Computed values

ordinary As-As bond with an additional oxygen atom close to the interface between an Al2O3 overlayer and As-terminated In0.5Ga0.5As(001), 1.2 Å beneath the top (001) surface of In0.5Ga0.5As, As-terminated, in contact with Al2O3, interface 1; HISS (remark: one site in one model; the passivant doesn't stay bonded at the defect; the defect moves or rebonds away from this site; includes a wider rearrangement of the stack; the same calculation in HSE06 missed its lab check); thermodynamic charge-state transition energy (0/-2) from the valence band top of In0.5Ga0.5As: 0.36 eV
interfacial As-vacancy–F complex in the coherently strained In0.5Ga0.5As/InP(001) heterostructure, 0.8 Å from interface 1 on the In0.5Ga0.5As side; TASK (remark: one site in one model; a metastable level in HSE06; the same calculation in HSE06 missed its lab check); thermodynamic charge-state transition energy (+2/+1) from the valence band top of In0.5Ga0.5As: 0.49 eV